## Fe<sub>2</sub>LaP<sub>2</sub> in I4/mmm, under 2.5 GPa pressure
rSCAN results
volume per atom: 15.6 Å³/atom

## NiHf<sub>5</sub>Sb<sub>3</sub> in P6<sub>3</sub>/mcm
DFT-PBE results
volume per atom: 20.2 Å³/atom